Relaxed structures from a DFT study of Pt on Ge's site at the 30° Shockley partial in Ge (Fd-3m)

They can include metastable forms and reference structures, such as a clean host or a free molecule. Learned potentials proposed many of the starting structures, and made any amorphous part.

The defect in the dipole's cell (Ge575Pt), relaxed in r2SCAN:
576
Lattice="21.4749 -19.7064 0.976 20.3655 19.7064 -0.8394 0 0 16.0607" pbc="T T T"
Ge 12.513 9.427 -0.347
Ge 28.772 10.252 -0.273
Ge 17.224 6.147 -0.168
Ge 26.497 6.96 -0.181
Ge 19.525 9.417 -0.156
Ge 26.473 9.41 -0.194
Ge 14.851 10.242 -0.226
Ge 14.875 12.715 -0.211
Ge 21.947 2.859 -0.052
Ge 17.279 3.688 -0.097
Ge 24.251 3.684 -0.074
Ge 24.191 6.138 -0.133
Ge 19.547 6.959 -0.137
Ge 21.845 10.233 -0.148
Ge 21.851 12.692 -0.121
Ge 17.218 13.518 -0.137
Ge 24.167 13.512 -0.145
Ge 17.272 15.979 -0.06
Ge 24.203 15.97 -0.079
Ge 19.613 16.803 -0.033
Ge 19.751 -0.417 0.086
Ge 15.2 0.405 0.071
Ge 22.052 0.404 0.065
Ge 12.935 -0.429 0.153
Ge 12.97 -2.901 0.287
Ge 26.901 -2.866 0.259
Ge 31.682 -3.563 0.416
Ge 10.748 -6.302 0.464
Ge 31.676 -6.073 0.504
Ge 10.741 -3.895 0.461
Ge 8.41 -7.022 0.587
Ge 6.139 -2.895 0.701
Ge 34.072 -2.708 0.701
Ge 6.198 -0.409 0.876
Ge 3.941 0.428 0.974
Ge 41.27 -0.432 1.113
Ge 38.977 0.407 1.161
Ge 4.228 2.886 1.203
Ge 6.599 3.688 1.28
Pt 34.242 -0.393 1.385
Ge 6.647 6.157 1.366
Ge 34.56 3.757 1.523
Ge 34.581 6.199 1.551
Ge 8.997 6.945 1.574
Ge 11.347 10.283 1.628
Ge 13.712 6.139 1.741
Ge 29.962 7.007 1.687
Ge 29.945 9.447 1.703
Ge 9.598 -0.652 1.793
Ge 11.435 2.811 1.751
Ge 32.267 2.95 1.782
Ge 13.755 3.672 1.829
Ge 27.671 6.15 1.815
Ge 16.039 6.963 1.822
Ge 16.027 9.429 1.795
Ge 18.358 10.238 1.847
Ge 25.315 10.226 1.821
Ge 25.314 12.676 1.843
Ge 18.46 2.863 1.935
Ge 25.427 2.864 1.933
Ge 20.774 3.68 1.942
Ge 27.723 3.694 1.876
Ge 20.715 6.136 1.881
Ge 23.028 6.954 1.874
Ge 23.003 9.408 1.856
Ge 18.372 12.7 1.874
Ge 20.699 13.517 1.895
Ge 30.188 -0.382 2.048
Ge 25.569 0.408 2.024
Ge 20.748 15.977 1.968
Ge 23.071 16.804 1.952
Ge 16.29 -0.42 2.132
Ge 23.264 -0.418 2.062
Ge 11.748 0.384 2.133
Ge 18.59 0.408 2.09
Ge 18.752 -16.828 2.197
Ge 21.077 -15.989 2.175
Ge 21.073 -3.69 2.205
Ge 16.423 -2.876 2.224
Ge 23.388 -2.873 2.208
Ge 21.133 -13.53 2.251
Ge 16.522 -12.692 2.311
Ge 23.461 -12.709 2.263
Ge 16.524 -10.24 2.335
Ge 23.481 -10.247 2.294
Ge 18.837 -9.422 2.293
Ge 25.812 -9.432 2.339
Ge 18.814 -6.966 2.278
Ge 25.804 -6.966 2.316
Ge 14.174 -6.166 2.348
Ge 21.129 -6.148 2.265
Ge 14.13 -3.711 2.292
Ge 28.103 -3.677 2.304
Ge 28.138 -6.144 2.393
Ge 9.582 -3.009 2.434
Ge 30.435 -2.813 2.373
Ge 30.494 -10.272 2.502
Ge 11.897 -9.462 2.463
Ge 11.883 -7.022 2.483
Ge 32.841 -6.93 2.551
Ge 7.255 -6.217 2.613
Ge 32.375 0.611 2.566
Ge 35.174 -6.098 2.733
Ge 7.277 -3.778 2.654
Ge 35.205 -3.592 2.773
Ge 7.575 0.376 2.798
Ge 37.584 -2.876 2.921
Ge 2.823 -0.429 2.974
Ge 0.537 0.415 3.031
Ge 37.757 -0.409 3.118
Ge 35.476 0.497 3.289
Ge 7.8 2.825 3.27
Ge 35.682 2.944 3.515
Ge 10.176 6.085 3.619
Ge 33.431 7.012 3.581
Ge 10.172 3.586 3.682
Ge 31.106 3.888 3.733
Ge 31.095 6.294 3.711
Ge 12.511 6.946 3.718
Ge 12.514 9.434 3.666
Ge 28.79 10.237 3.739
Ge 17.218 6.141 3.846
Ge 26.509 6.965 3.829
Ge 26.48 9.417 3.818
Ge 14.845 10.268 3.776
Ge 14.858 12.752 3.786
Ge 14.951 2.854 3.881
Ge 28.879 2.892 3.89
Ge 17.273 3.68 3.92
Ge 24.259 3.681 3.936
Ge 24.203 6.137 3.878
Ge 19.542 6.955 3.878
Ge 19.525 9.415 3.856
Ge 21.846 10.234 3.865
Ge 21.859 12.694 3.89
Ge 17.206 13.534 3.876
Ge 24.178 13.514 3.866
Ge 24.224 15.973 3.929
Ge 28.949 0.422 4.015
Ge 21.955 2.861 3.96
Ge 17.255 15.998 3.954
Ge 19.595 16.811 3.986
Ge 19.8 -0.414 4.086
Ge 26.671 -0.415 4.077
Ge 15.076 0.402 4.12
Ge 22.1 0.406 4.064
Ge 22.212 -16.82 4.172
Ge 17.636 -15.971 4.235
Ge 24.553 -15.988 4.194
Ge 17.597 -3.695 4.231
Ge 24.571 -3.692 4.237
Ge 19.901 -2.87 4.201
Ge 12.769 -0.455 4.231
Ge 17.669 -13.516 4.3
Ge 24.617 -13.526 4.274
Ge 19.986 -12.697 4.269
Ge 26.958 -12.714 4.339
Ge 19.996 -10.239 4.298
Ge 22.317 -9.423 4.298
Ge 15.347 -6.972 4.343
Ge 22.298 -6.964 4.282
Ge 24.622 -6.151 4.307
Ge 17.653 -6.15 4.287
Ge 12.973 -2.903 4.308
Ge 26.894 -2.863 4.275
Ge 13.069 -10.263 4.44
Ge 26.987 -10.243 4.362
Ge 15.368 -9.423 4.354
Ge 29.34 -6.942 4.431
Ge 29.327 -9.427 4.481
Ge 10.701 -6.174 4.487
Ge 31.676 -6.077 4.524
Ge 10.685 -3.711 4.491
Ge 31.692 -3.579 4.456
Ge 8.408 -7.022 4.602
Ge 6.184 -2.926 4.705
Ge 34.078 -2.809 4.832
Ge 6.396 -0.459 4.819
Ge 4.093 0.407 4.935
Ge 41.179 -0.421 5.141
Ge 32.286 0.682 5.095
Ge 38.873 0.424 5.204
Ge 4.251 2.876 5.205
Ge 34.429 -0.389 5.324
Ge 6.613 3.679 5.274
Ge 6.656 6.149 5.37
Ge 34.575 3.82 5.533
Ge 34.584 6.246 5.581
Ge 9.001 6.941 5.585
Ge 11.345 10.277 5.645
Ge 32.279 3.04 5.676
Ge 29.943 9.457 5.747
Ge 11.403 2.793 5.78
Ge 13.738 3.655 5.847
Ge 13.701 6.127 5.758
Ge 27.663 6.159 5.838
Ge 16.031 6.959 5.83
Ge 29.953 7.022 5.756
Ge 16.022 9.429 5.796
Ge 25.315 10.223 5.835
Ge 18.466 2.862 5.946
Ge 27.707 3.705 5.887
Ge 20.718 6.136 5.891
Ge 23.031 6.953 5.883
Ge 23.004 9.407 5.868
Ge 18.356 10.236 5.856
Ge 18.374 12.699 5.876
Ge 25.309 12.672 5.863
Ge 20.702 13.518 5.901
Ge 30.242 -0.358 5.99
Ge 25.417 2.867 5.957
Ge 20.777 3.68 5.953
Ge 20.757 15.979 5.97
Ge 23.082 16.807 5.955
Ge 16.328 -0.421 6.098
Ge 23.238 -0.418 6.105
Ge 18.619 0.408 6.071
Ge 25.532 0.412 6.082
Ge 18.74 -16.817 6.227
Ge 21.07 -15.988 6.196
Ge 21.071 -3.689 6.222
Ge 16.429 -2.877 6.23
Ge 23.385 -2.872 6.225
Ge 21.128 -13.527 6.269
Ge 16.532 -12.676 6.326
Ge 23.456 -12.704 6.282
Ge 23.48 -10.242 6.31
Ge 18.84 -9.414 6.312
Ge 18.815 -6.961 6.299
Ge 25.808 -6.96 6.332
Ge 21.128 -6.145 6.283
Ge 14.137 -3.714 6.313
Ge 28.108 -3.662 6.323
Ge 11.576 0.357 6.255
Ge 16.529 -10.228 6.353
Ge 25.812 -9.426 6.357
Ge 11.887 -7.026 6.447
Ge 14.18 -6.168 6.356
Ge 28.139 -6.134 6.407
Ge 30.439 -2.8 6.392
Ge 30.494 -10.279 6.517
Ge 11.898 -9.463 6.453
Ge 32.837 -6.942 6.575
Ge 7.249 -6.224 6.633
Ge 9.551 -3.002 6.583
Ge 7.255 -3.787 6.702
Ge 35.181 -6.145 6.781
Ge 35.215 -3.673 6.858
Ge 2.877 -0.424 6.918
Ge 7.392 0.412 6.92
Ge 37.579 -2.88 6.955
Ge 0.584 0.418 6.986
Ge 37.74 -0.412 7.232
Ge 9.53 -0.648 7.254
Ge 7.762 2.845 7.302
Ge 35.449 0.459 7.398
Ge 35.655 2.924 7.508
Ge 10.166 6.085 7.638
Ge 33.425 7.031 7.611
Ge 10.152 3.591 7.704
Ge 31.145 3.736 7.746
Ge 31.129 6.19 7.73
Ge 12.505 6.94 7.734
Ge 12.514 9.423 7.68
Ge 26.496 6.963 7.849
Ge 26.473 9.413 7.836
Ge 14.854 10.236 7.796
Ge 28.772 10.255 7.759
Ge 14.88 12.706 7.808
Ge 14.966 2.854 7.892
Ge 28.865 2.901 7.897
Ge 17.281 3.688 7.929
Ge 17.225 6.147 7.854
Ge 24.191 6.139 7.896
Ge 19.548 6.958 7.889
Ge 19.527 9.416 7.868
Ge 21.847 10.233 7.878
Ge 21.853 12.692 7.903
Ge 17.22 13.515 7.887
Ge 24.169 13.512 7.882
Ge 24.205 15.97 7.947
Ge 29.051 0.451 7.992
Ge 21.945 2.86 7.978
Ge 24.247 3.685 7.955
Ge 17.278 15.977 7.962
Ge 19.619 16.805 7.995
Ge 19.754 -0.415 8.114
Ge 26.754 -0.409 8.077
Ge 15.202 0.405 8.101
Ge 22.054 0.405 8.092
Ge 22.227 -16.82 8.18
Ge 24.567 -15.992 8.197
Ge 17.589 -3.691 8.248
Ge 19.893 -2.87 8.218
Ge 12.936 -0.43 8.183
Ge 17.611 -15.977 8.259
Ge 17.66 -13.519 8.321
Ge 24.622 -13.53 8.281
Ge 19.979 -12.703 8.287
Ge 26.964 -12.724 8.347
Ge 19.995 -10.243 8.314
Ge 22.315 -9.425 8.315
Ge 22.3 -6.965 8.297
Ge 17.643 -6.146 8.305
Ge 24.622 -6.149 8.322
Ge 24.57 -3.689 8.253
Ge 12.972 -2.901 8.317
Ge 26.891 -2.863 8.291
Ge 26.987 -10.252 8.374
Ge 15.362 -9.424 8.374
Ge 15.336 -6.974 8.363
Ge 29.329 -6.949 8.446
Ge 13.049 -10.233 8.466
Ge 29.324 -9.433 8.495
Ge 10.75 -6.305 8.496
Ge 31.664 -6.09 8.544
Ge 10.742 -3.897 8.492
Ge 31.667 -3.593 8.482
Ge 8.411 -7.021 8.618
Ge 6.141 -2.897 8.728
Ge 34.04 -2.83 8.874
Ge 6.196 -0.411 8.896
Ge 3.938 0.428 8.992
Ge 41.296 -0.43 9.132
Ge 39.018 0.417 9.188
Ge 4.227 2.884 9.232
Ge 6.597 3.685 9.309
Ge 34.26 -0.388 9.392
Ge 6.645 6.152 9.395
Ge 34.563 3.77 9.559
Ge 34.583 6.209 9.591
Ge 8.995 6.938 9.604
Ge 29.952 7.024 9.732
Ge 29.941 9.459 9.743
Ge 11.346 10.267 9.658
Ge 9.595 -0.653 9.821
Ge 11.434 2.81 9.78
Ge 32.258 3.004 9.782
Ge 13.712 6.136 9.769
Ge 27.664 6.16 9.849
Ge 16.042 6.954 9.846
Ge 16.033 9.416 9.815
Ge 13.754 3.67 9.858
Ge 27.708 3.706 9.909
Ge 20.714 6.138 9.91
Ge 23.027 6.955 9.904
Ge 23.002 9.41 9.886
Ge 18.361 10.231 9.871
Ge 25.314 10.227 9.852
Ge 18.38 12.691 9.895
Ge 25.312 12.678 9.873
Ge 20.704 13.514 9.921
Ge 18.46 2.865 9.965
Ge 25.417 2.868 9.967
Ge 20.774 3.681 9.973
Ge 20.757 15.972 9.993
Ge 23.078 16.803 9.979
Ge 23.252 -0.418 10.096
Ge 30.094 -0.39 10.071
Ge 18.593 0.41 10.12
Ge 25.548 0.412 10.062
Ge 18.763 -16.818 10.231
Ge 21.084 -15.987 10.206
Ge 21.069 -3.69 10.236
Ge 23.381 -2.872 10.239
Ge 16.292 -0.418 10.164
Ge 11.746 0.382 10.162
Ge 21.136 -13.528 10.281
Ge 16.524 -12.687 10.348
Ge 23.463 -12.71 10.294
Ge 23.48 -10.248 10.324
Ge 18.837 -9.42 10.325
Ge 18.814 -6.965 10.31
Ge 25.799 -6.97 10.347
Ge 21.127 -6.147 10.296
Ge 14.131 -3.71 10.323
Ge 28.085 -3.681 10.341
Ge 16.424 -2.875 10.255
Ge 16.525 -10.237 10.369
Ge 25.809 -9.434 10.37
Ge 14.175 -6.164 10.381
Ge 28.127 -6.148 10.425
Ge 30.405 -2.822 10.417
Ge 32.246 0.642 10.406
Ge 30.492 -10.282 10.532
Ge 11.896 -9.458 10.507
Ge 11.883 -7.019 10.521
Ge 9.581 -3.009 10.464
Ge 32.843 -6.954 10.585
Ge 7.255 -6.218 10.645
Ge 7.276 -3.778 10.685
Ge 35.195 -6.172 10.781
Ge 7.568 0.374 10.826
Ge 35.24 -3.707 10.851
Ge 37.61 -2.906 10.956
Ge 2.837 -0.43 10.998
Ge 0.558 0.413 11.055
Ge 37.898 -0.448 11.179
Ge 35.644 0.387 11.302
Ge 7.797 2.821 11.299
Ge 35.697 2.87 11.505
Ge 10.174 6.078 11.649
Ge 33.435 6.994 11.627
Ge 10.169 3.581 11.713
Ge 31.094 6.287 11.745
Ge 12.51 6.936 11.748
Ge 12.515 9.42 11.696
Ge 31.102 3.879 11.757
Ge 14.856 10.227 11.809
Ge 28.787 10.24 11.779
Ge 14.883 12.692 11.82
Ge 14.95 2.855 11.912
Ge 28.87 2.891 11.911
Ge 17.218 6.141 11.878
Ge 24.199 6.14 11.912
Ge 19.542 6.956 11.908
Ge 26.505 6.969 11.865
Ge 19.524 9.415 11.887
Ge 26.477 9.42 11.852
Ge 21.845 10.233 11.896
Ge 21.859 12.692 11.921
Ge 17.22 13.504 11.904
Ge 24.177 13.513 11.898
Ge 28.913 0.422 12.049
Ge 21.953 2.862 11.993
Ge 17.273 3.68 11.951
Ge 24.256 3.683 11.972
Ge 17.279 15.961 11.982
Ge 24.224 15.972 11.961
Ge 19.612 16.8 12.015
Ge 19.799 -0.413 12.121
Ge 26.647 -0.415 12.118
Ge 22.098 0.407 12.103
Ge 22.215 -16.822 12.204
Ge 24.555 -15.99 12.226
Ge 19.899 -2.87 12.233
Ge 15.076 0.402 12.15
Ge 17.63 -15.988 12.266
Ge 17.668 -13.53 12.332
Ge 24.617 -13.529 12.305
Ge 19.983 -12.706 12.299
Ge 19.992 -10.247 12.328
Ge 22.312 -9.429 12.329
Ge 22.293 -6.97 12.312
Ge 17.652 -6.151 12.319
Ge 24.615 -6.156 12.338
Ge 17.596 -3.696 12.262
Ge 24.559 -3.697 12.269
Ge 12.972 -2.902 12.34
Ge 26.873 -2.865 12.306
Ge 12.767 -0.454 12.261
Ge 26.957 -12.718 12.369
Ge 26.985 -10.248 12.391
Ge 15.367 -9.426 12.388
Ge 15.346 -6.975 12.376
Ge 13.071 -10.275 12.48
Ge 29.324 -9.436 12.51
Ge 29.334 -6.953 12.457
Ge 10.699 -6.17 12.521
Ge 10.683 -3.707 12.524
Ge 31.686 -3.606 12.482
Ge 8.405 -7.019 12.638
Ge 31.672 -6.099 12.551
Ge 6.183 -2.926 12.737
Ge 34.082 -2.875 12.851
Ge 6.395 -0.459 12.853
Ge 4.092 0.405 12.97
Ge 32.337 0.617 12.974
Ge 41.241 -0.436 13.183
Ge 38.96 0.403 13.238
Ge 4.251 2.874 13.237
Ge 34.479 -0.457 13.281
Ge 6.613 3.676 13.306
Ge 6.655 6.147 13.4
Ge 34.598 3.724 13.561
Ge 34.597 6.177 13.609
Ge 9.001 6.936 13.615
Ge 32.293 2.969 13.661
Ge 11.345 10.267 13.674
Ge 11.402 2.793 13.811
Ge 13.7 6.126 13.791
Ge 29.959 7.007 13.793
Ge 16.025 9.42 13.838
Ge 29.944 9.447 13.781
Ge 13.736 3.653 13.879
Ge 27.713 3.701 13.918
Ge 20.716 6.138 13.924
Ge 27.663 6.156 13.869
Ge 16.032 6.953 13.868
Ge 23.028 6.954 13.916
Ge 23.001 9.408 13.901
Ge 18.358 10.231 13.892
Ge 25.312 10.224 13.869
Ge 18.377 12.692 13.917
Ge 25.307 12.673 13.896
Ge 20.705 13.513 13.937
Ge 30.278 -0.37 13.97
Ge 18.465 2.864 13.979
Ge 25.42 2.865 13.99
Ge 20.776 3.681 13.987
Ge 20.76 15.972 14.007
Ge 23.084 16.806 13.989
Ge 16.326 -0.421 14.129
Ge 23.239 -0.419 14.146
Ge 18.616 0.409 14.104
Ge 25.535 0.41 14.128
Ge 21.07 -15.992 14.23
Ge 18.744 -16.832 14.256
Ge 21.128 -13.532 14.3
Ge 23.456 -12.707 14.313
Ge 23.479 -10.245 14.34
Ge 18.836 -9.424 14.342
Ge 18.812 -6.968 14.33
Ge 21.125 -6.149 14.314
Ge 14.136 -3.714 14.344
Ge 21.068 -3.692 14.255
Ge 28.097 -3.668 14.343
Ge 16.428 -2.877 14.261
Ge 23.38 -2.874 14.258
Ge 11.574 0.357 14.286
Ge 16.529 -12.697 14.357
Ge 16.525 -10.244 14.384
Ge 25.811 -9.43 14.387
Ge 25.805 -6.964 14.36
Ge 14.179 -6.168 14.387
Ge 28.138 -6.138 14.433
Ge 30.429 -2.809 14.404
Ge 30.493 -10.283 14.546
Ge 11.896 -9.465 14.484
Ge 11.886 -7.027 14.478
Ge 32.838 -6.953 14.602
Ge 9.548 -2.999 14.614
Ge 7.246 -6.221 14.667
Ge 7.253 -3.785 14.735
Ge 35.194 -6.196 14.792
Ge 35.231 -3.74 14.864
Ge 37.598 -2.917 14.966
Ge 2.887 -0.426 14.965
Ge 0.597 0.411 15.038
Ge 7.39 0.412 14.955
Ge 37.779 -0.451 15.219
Ge 9.528 -0.647 15.288
Ge 7.763 2.845 15.335
Ge 35.443 0.247 15.446
Ge 35.624 2.782 15.561
Ge 33.433 7.006 15.625
Ge 10.153 3.591 15.736
Ge 10.166 6.086 15.67
Ge 31.18 3.671 15.77
Ge 31.146 6.142 15.752
Ge 12.505 6.941 15.767
Ge 14.965 2.854 15.924
Ge 28.882 2.887 15.921
Ge 29.124 0.442 16.017
Ge 26.799 -0.411 16.108
Ge 22.227 -16.822 16.213
Ge 24.567 -15.992 16.23
Ge 19.892 -2.872 16.25
Ge 17.576 -16.027 16.288
Ge 24.624 -13.529 16.313
Ge 19.968 -12.721 16.317
Ge 19.988 -10.257 16.344
Ge 22.311 -9.432 16.345
Ge 22.299 -6.969 16.327
Ge 17.641 -6.15 16.335
Ge 17.588 -3.694 16.279
Ge 24.574 -3.689 16.282
Ge 17.645 -13.556 16.351
Ge 26.966 -12.723 16.379
Ge 26.99 -10.248 16.404
Ge 15.361 -9.431 16.401
Ge 15.334 -6.979 16.392
Ge 24.624 -6.151 16.352
Ge 13.051 -10.251 16.485
Ge 29.329 -9.43 16.523
Ge 29.336 -6.94 16.471
